DFT results

Formula & Symmetry & Case & Functional & Remark & Result \\
\hline
HCHO* → HCO* + H* on Mo(111) & - & - & optB88-vdW//rev-vdW-DF2 & the same calculation in rev-vdW-DF2 missed its lab check & forward activation barrier from the adsorbed reactant 0.61 eV; E$_{TS}$ − E(gas-phase reactant) -1.59 eV \\
PtSi & Pnma & free-standing 0.6 nm thick (001) film, 8 atomic layers, both faces Si-terminated and cut 0.66 Å above the next Pt layer, 300 K, current along [010], by projection on atomic spheres & r²SCAN & - & layer-resolved ballistic conductance fraction (layer 1 from the top, Si plane) 11.1 %; layer-resolved ballistic conductance fraction (layer 2 from the top, Pt plane) 17.4 %; layer-resolved ballistic conductance fraction (layer 3 from the top, Pt plane) 16.7 %; layer-resolved ballistic conductance fraction (layer 4 from the top, Si plane) 4.8 % \\
SiMe3(NMe2) adsorbed on AlN(0001), with NH2 on three in four of the top Al atoms and NH3 on the rest & - & non-dissociative adsorption, θ = 1.00 nm⁻² & r²SCAN+rVV10 & the slab has an unscreened polarization field & net atoms-in-molecules (Bader) charge on the adsorbate 0.00 e; ΔE$_{vac}$ on adsorption -0.16 eV \\
t-HfO$_2$ (110) slab in vacuum (P42/nmc, 7 cation layers) & - & orientation given in the axes of a 3.6 × 3.6 × 5.2 Å cell, both faces clean, constrained to its original symmetry & r²SCAN+rVV10 & not checked against measurements & E(parent bulk) − E(monoclinic P21/c bulk) 127.8 meV per cation \\
an extra Mo atom in hydrogenated amorphous carbon (a-C:H) with 36% H & - & charge +2, Fermi level at mid-gap, mean over cells' lowest sites & r²SCAN+rVV10 on r²SCAN geometries & not checked against measurements; the glass is a bond-switching model; charge or spin leaves the guest in some cells & solution energy referenced to bulk Mo 5.43 eV; insertion energy relative to an isolated Mo atom -0.56 eV \\
H-covered pseudomorphic Si$_{0.25}$Ge$_{0.75}$(001)-2×1 with the in-plane lattice of Si, film strain −3.0% & - & reaction H* + H* → H2(g) (recombinative desorption) at the two atoms of one dimer (Si-H and Si-H), cell cross-section 2.36 nm² parallel to the surface & transition-state theory on rev-vdW-DF2//r²SCAN+rVV10 & r2SCAN+rVV10 missed its lab check on barriers; one random arrangement of the alloy & log10(k/s⁻¹) at 300 °C -7.5; log10(k/s⁻¹) at 400 °C -4.4; log10(k/s⁻¹) at 500 °C -2.1 \\
pristine (-111) facet of monoclinic-phase ZrO$_2$ & - & ordered monolayer of the alcohol C12H26O (R-OH → RO* + H*, R = dodecyl, H* on a surface anion), 2.25 molecules per square nanometre, with 1 in the computational cell & optB88-vdW on rev-vdW-DF2 geometries & this kind of calculation missed its lab check; such changes were mostly too negative & change in work function after coating, taken as the vacuum-level step with band bending neglected -0.55 eV \\
clean OsAl(110) surface (CsCl-type structure) & - & in-plane cell area 102 Å² & r²SCAN & not checked against measurements; the bare face reconstructs in this cell & share of surface-reflected electrons that conserve k∥ 0.81; probability of electron reflection into another band 0.35 \\
amorphous InGaZnO$_4$ cooled from the melt at 270 K/ps & - & In atom (bonded to 5 O; 3.57 Å from the defect) at interstitial H (charge +1; as a hydroxyl; nearest metals Zn at 2.6 Å, In at 2.6 Å, In at 2.7 Å, Ga at 3.4 Å and Ga at 3.4 Å) & r²SCAN & such values missed their lab check, which had only other elements; a learned potential made the glass; the sign means little, as η is near 1 & QCC C_Q for In-115 207 MHz; electric field gradient asymmetry parameter 0.91 \\
single Na atom on free-standing monolayer 1H-WS$_2$ with a single W vacancy & - & in its adsorbed configuration & r²SCAN+rVV10 & this method missed its lab check & distance from the sheet's mid-plane 3.40 Å \\
Ru (0001), bare & - & reaction Ru(EtCp)(dmpd) → C14H19Ru* + H* (by C-H scission; Ru(EtCp)(dmpd) = (2,4-dimethylpentadienyl)(ethylcyclopentadienyl)ruthenium) at a full inhibitor layer of bis(dimethylamino)dimethylsilane (bound by SiMe2(NMe2)2 → SiC6H17N2* + ½ H2; 1.9 per nm²), A = 1.57 nm², P = 10 Pa & transition-state theory on optB88-vdW//r²SCAN+rVV10 & not checked against measurements; an unconfirmed saddle; the inhibitors move aside, over an unknown barrier; with estimated vibrations & Arrhenius activation energy of the reaction from the adsorbed state at 250 °C 0.96 eV; log10 of the surface reaction rate constant relative to the adsorbed state, k in s⁻¹, T = 250 °C 4.7; lg(k$_{rev}$/s⁻¹), T = 250 °C 6.9; log10 of the reactive sticking coefficient at 250 °C -6.1 \\
clean Si(111)-2×2 with adatoms & - & band of the bend of SiH bonded to four Si (2 modes per cell) at the reacting site after the step PH3(g) → PH2* + H* (at an adatom and the nearest rest atom (bare Si and bare Si)), cell covering 1.5 square nanometres & rev-vdW-DF2 & the product may have lower forms & intensity-weighted mean harmonic frequency 542 1/cm \\